First-principles data

Y2Au2Pb [P42/mnm], Sb substituting for Pb, 1 in 8 by vdW-DF3-opt2 => DOS within ~0.4 eV of EF 0.501 states/eV per atom
V2MnCo9 [P4/mmm], Fe substituting for Co (site 1 of 4), 5.56% Fe by PBEsol (remark: doubtful) => a-axis length 3.460 Å, c lattice constant 10.37 Å, mean distance between the dopant and its 12 nearest neighbours 2.432 Å, atomic volume change ΔΩ/Ω0 0.224 %
CaMg3O4 [Cmmm], Na_Ca, 1/6 substitution by optB86b-vdW => calculated widest DOS gap near the Fermi level EF 4.329 eV, calculated highest occupied to lowest unoccupied eigenvalue gap 0.000 eV
Ti2MoC2Si [P3m1], Mo_Ti⁰ (site 3 of 4), 48-atom host supercell by LDA => DOS within ~0.4 eV of EF 0.425 states/eV per atom